First-principles data

Task: estimate the r2SCAN result for an O atom (neighbours Ga at 1.94 Å (which has 5 O), In at 2.08 Å (6 O), Zn at 2.12 Å (5 O), In at 2.39 Å (6 O); 2.18 Å from the defect) at an O vacancy (charge +2; the missing O was bonded to 1 In and 3 Zn; nearest metals Zn at 2.0 Å, Zn at 2.1 Å, In at 2.3 Å, Zn at 2.6 Å and In at 3.2 Å) in glassy InGaZnO4 (remark: not checked against measurements; a learned potential made the glass; without the cell's charged background, about 0.2 eV higher per unit of positive charge; with the core hole its sign may differ).
Answer: initial-state O 1s core-level shift (CLS) from the mean O binding energy in the defect-free film 0.39 eV and defect-induced initial-state shift in the O 1s binding energy of the same atom 0.97 eV